Computed values

compound & space group & case & theory & remark & result \\
\hline
an isolated pair of neutral V and Ir atoms & - & lowest electronic state found, relative to the separate atoms & scalar-relativistic PBE0 & not checked against measurements; lacks spin-orbit coupling, which matters here & potential energy of interaction with the atoms 1.6 Å apart 0.734 eV; potential energy of interaction with the atoms 1.8 Å apart -2.886 eV \\
gas-phase dissociative electron attachment e⁻ + PH2Me → PH2⁻ + CH3 & - & - & B2GP-PLYP-D3(BJ)//ωB97X-D3(BJ) & not checked against measurements & 0 K thermochemical limit for the reaction 1.81 eV \\
gaseous RhH(SiH3)Cl3 & - & - & ωB97M-V//ωB97X-D3(BJ) & a ground state's spin is unsure; a species has a lower, rearranged form & E(triplet) − E(singlet) 29.5 kJ/mol \\
Ta at the symmetric [1-210] tilt grain boundary with (10-13) boundary plane in hcp Ru & - & one solute atom per 0.67 nm² & r2SCAN meta-GGA & not checked against measurements; the host has moments that may be an artifact & surface binding energy of the solute relative to a substitutional site in bulk Ru, negative for binding, at the most stable site on either fracture surface -0.37 eV \\
amorphous HfO2 on single-layer WS2 & - & Hf atom (bonded to 6 O at 1.95 to 2.43 Å; 2.0 Å from the defect's centre; 2.2 Å into the amorphous HfO2 from the interface) at an O dangling bond (backed by two Hf) (charge -1; 1.2 Å into the amorphous HfO2 from the interface) in a stack & r²SCAN ΔSCF on HSE06+D3(BJ) geometries & atoms' shifts narrowly missed their lab check; one small model of the interface; the frozen core made Hf's shifts 21% too large in test molecules & Hf 4f binding energy shift with respect to the same atom without the defect -0.56 eV \\
elementary step *Al(CH3)3Cl + *RhCl2 → *Al(CH3)2Cl + *Rh(CH3)Cl2 on the Rh(111) surface & - & - & harmonic transition-state theory on rev-vdW-DF2 & this method missed its lab check on barriers; only an estimate, as no saddle converged; further bonds break past the saddle & log10 of the reverse rate constant in s⁻¹ at 300 °C, per site at unit coverages 1.3 \\
gas-phase dissociation SiMe(OH)3 → Si(OH)3 + CH3 & - & - & r²SCAN-D4//ωB97X-D3(BJ) & not checked against measurements & BDE at 0 K 3.80 eV \\
a-InGaO (In:Ga = 1:2) & - & H atom (neighbours Ga at 1.55 Å (which has 3 O); nearest O at 2.81 and 2.82 Å) at an O vacancy holding two H (charge +1; as two H on metals; the missing O was bonded to 1 In and 2 Ga; nearest metals Ga at 1.8 Å, In at 2.4 Å, In at 3.1 Å, Ga at 3.3 Å and Ga at 3.4 Å) & r2SCAN meta-GGA & a learned potential made the glass; this form is never the stable one in HSE06 & Fermi contact term of the ¹H hyperfine interaction 22.5 MHz; smallest-magnitude eigenvalue of the ¹H hyperfine matrix 20.3 MHz; principal value of A(¹H) with the second-largest magnitude 20.8 MHz; largest-magnitude principal value of the ¹H hyperfine tensor 26.5 MHz \\
amorphous In-Ga-Zn-O (In:Ga:Zn = 1:3:2) & - & Zn atom (bonded to 5 O and 1 H; to 6 O without the defect; 2.04 Å from the defect) at an O vacancy holding two H (charge 0; as two H on metals; the missing O was bonded to 1 Ga and 3 Zn; nearest metals Ga at 1.8 Å, Zn at 2.0 Å, Zn at 2.2 Å, Zn at 2.2 Å and Ga at 3.0 Å) & LAK on r²SCAN geometries & such values missed their lab check; a learned potential made the glass & nuclear quadrupole coupling constant C_Q of ⁶⁷Zn 11.9 MHz \\
Al & Fm-3m & in shear on (111) along [-1-12], other stresses relaxed & GGA-PBEsol & not checked against measurements; in r2SCAN an instability sets in before the peak & engineering shear strain at peak shear stress 22.7 % \\
H-decorated W_In defect in the near-interface region of a-Al2O3 on bixbyite In2O3(001) & - & 3.7 Å into the bixbyite In2O3 from interface 1 & HISS & one site in one model; shallow levels aren't counted; the passivant doesn't stay bonded at the defect & stable charge state with the Fermi level at the valence band maximum of bixbyite In2O3 4 e; thermodynamically stable charge state q at EF = Ec of bixbyite In2O3 2 e \\
gaseous Mo(NtBu)(OH)⁺ & - & triplet, cation of: (tert-butylimido)(hydroxo)molybdenum & ωB97X-D3(BJ) & - & Hirshfeld charge on Mo 0.97 e; Hirshfeld charge of the tert-butylimido group 0.12 e; Hirshfeld charge on the OH ligand -0.09 e; Hirshfeld spin population on the Mo atom 2.01; Hirshfeld spin population on the NtBu ligand -0.11; sum of Hirshfeld spin populations on O and H of the hydroxo ligand 0.10 \\
bare Cu(111) & - & N atom (bonded to 3 C, and to Cu of the surface) of intact adsorbed NMe3, coverage 1.14 per nm² & r²SCAN on r²SCAN+rVV10 geometries & - & Bader charge on N in the ground state -1.12 e; Q_Bader of N (final state, incl. core-hole charge) -1.13 e; increase in the adsorbate's Bader electron population with the core hole (an overestimate of the charge transfer) 0.34 \\
gas-phase reaction NbPhCl4 → NbCl4 + Ph & - & - & CCSD(T)//PBE0-D3(BJ) & not checked against measurements & enthalpy of bond dissociation at 298 K 211.6 kJ/mol \\
monoclinic ZrO2(-111), hydroxylated (4.5 bridging OH per nm²) & - & reaction O-H* + Ru(tmm)(CO)3 → O-Ru(CO)3(tmm·H)* (Ru(tmm)(CO)3 = tricarbonyl(trimethylenemethane)ruthenium) at a full inhibitor layer of bis(dimethylamino)dimethylsilane (bound by SiMe2(NMe2)2 + H* → SiC4H12N* + C2H7N; 2.3 per nm²), 1.33 nm² cell & ωB97M-V//r²SCAN+rVV10 & not checked against measurements; from a constrained structure, not a true saddle; other bonds change too; the reference layer relaxed to a lower form & transition-state energy relative to the separated reactants 4.20 eV; activation energy Ea referenced to the adsorbed state 4.63 eV; ETS(inhibited) − ETS(uninhibited), each at its best site 3.76 eV \\
dissociation of adsorbed Al(C2H5)Cl into adsorbed Al(C2H5) and Cl on the Al/Ir-terminated IrAl(110) surface & - & - & r²SCAN+rVV10//rev-vdW-DF2 & this method puts whole depositions too far uphill & surface reaction energy ΔE, each adsorbate in its own cell 0.06 eV \\
the aqueous cleavage of the Si-O bond of Si(OH)2F-OSiH3 (a cluster model of SiO2) by OH⁻ & - & 3 further explicit waters, etchant at 1 mol/L, associative path & ωB97M-V/C-PCM//B3LYP-D4 & this method missed its lab check & Gibbs free energy of the reactant complex relative to the separated reactants at 25 °C -29.2 kJ/mol; ΔG‡(TS1) relative to separated reactants (Si–O formation + 2 H transfers, 25 °C) 17.1 kJ/mol; Gibbs free energy of the intermediate (adduct) relative to the separated reactants at 25 °C -31.6 kJ/mol; Gibbs free energy change ΔG on going from the separated reactants to the second TS (Si–O scission) at 25 °C 1.8 kJ/mol; ΔG(separated reactants → product complex) at 25 °C -30.6 kJ/mol \\
IrH(CO)2 adsorbed on Ir(111) & - & - & rev-vdW-DF2 & this method missed its lab check & E_f (vs. Ir(s), CH4(g), H2O(g), H2(g)) 2.36 eV \\
amorphous In-Ga-Zn oxide (In:Ga:Zn = 1:4:1) & - & O atom (bonded to 1 In and 2 Ga; 3.68 Å from the defect) at interstitial H (charge -1; as a hydroxyl; nearest metals Ga at 2.4 Å, Ga at 2.5 Å, In at 2.6 Å, Ga at 2.7 Å and In at 2.9 Å) & HSE06 on r²SCAN geometries & such values missed their lab check; a learned potential made the glass; metals trap two of the electrons, and in HSE06 such forms are almost never as stable as charge +1; includes a lasting rearrangement of the glass & electric quadrupole coupling constant C_Q of the O-17 nucleus 5.56 MHz \\
a-InZnO (In:Zn = 1:1) & - & O atom (neighbours Zn at 1.97 Å (which has 4 O), In at 2.17 Å (6 O), In at 2.17 Å (6 O), In at 2.22 Å (5 O)), defect-free, quenched sample 3, 1 eV broadening, energy scale calibrated to ZnO's measured peak & r²SCAN with half a core hole & such values missed their lab check; a learned potential made the glass & oxygen K-edge XAS onset (0.25 Mb cross-section threshold) 531.56 eV; center of mass of the O K-edge XAS spectrum between 528 and 548 eV 538.66 eV; O K-edge NEXAFS peak position (1st of 3) 533.8 eV; O K-edge photoabsorption peak location (no. 2 of 3) 538.7 eV; O K-edge XANES peak position (peak 3 of 3) 546.9 eV \\
Sb on the Si site at the Σ11 (113)[1-10] symmetric tilt grain boundary in fluorite CoSi2 & - & most stable site, one solute atom per 0.94 nm² & r2SCAN meta-GGA & - & d_min(Sb-Co) at the Sb solute 2.47 Å; d_min(Sb-Si) at the Sb solute 2.69 Å; site volume of the Sb solute from Voronoi tessellation 16.9 Å^3 \\
a shorted capacitor of wurtzite GaN (0001) between Cu(111) electrodes & - & 8 cation planes thick, fcc Cu strained to fit the film, abrupt single-domain model, at the interface that the polarization points away from & r²SCAN+rVV10 & not checked against measurements & 2D density of N(film)···Cu(electrode) close contacts 16.3 per nm²; shortest distance from a film nitrogen atom to an electrode copper atom 1.98 Å; mean contact distance d(N_film–Cu_electrode) 2.14 Å; 2D density of Ga(film)···Cu(electrode) close contacts 21.2 per nm²; shortest distance from a film gallium atom to an electrode copper atom 2.70 Å; mean contact distance d(Ga_film–Cu_electrode) 2.86 Å \\
gas-phase reaction Zr(NMe2)3(NEtMe) → Zr(NHMe)(NMe2)3 + C2H4 & - & - & transition-state theory on ωB97M-V//PBE0-D3(BJ) & not checked against measurements & log10 of the HPL rate constant k∞ in s⁻¹ at 200 °C -17.3; log10 of the HPL rate constant k∞ in s⁻¹ at 300 °C -12.0; log10 of the HPL rate constant k∞ in s⁻¹ at 400 °C -8.2 \\
SiC & #186 & prismatic-plane stacking fault on (11-20), with a shift of 1/2[1-101] & r2SCAN meta-GGA & not checked against measurements & planar fault energy 1430 mJ/m² \\